(0001) surface of β-Si₃N₄ with NH₂ and NH coverages of 6.0 and 6.0 nm⁻², surface N atom (bonded to 2 H and Si, and to Hf of the adsorbate; donating an H bond to N; level with the adsorbate-free surface's top heavy atom) beside the adsorbed product of the step Hf-N-H* + SiH2I2 → Hf-N-SiH2I* + HI (earlier: HfCl4 binds at N-H and loses Cl as HCl, then NH3 replaces the grafted group's Cl with NH2, releasing HCl (three times)), adsorbed at an areal density of 0.67/nm² / HSE06 ΔSCF on r2SCAN+rVV10 geometries (remark: its lab check passed, but had no case like this; the product may have lower forms) / N 1s core-electron binding energy (CEBE) from the adsorbate-free substrate's vacuum level on a scale anchored to one measured line 401.78 eV / EB(N 1s) − EB(substrate N 1s) 1.34 eV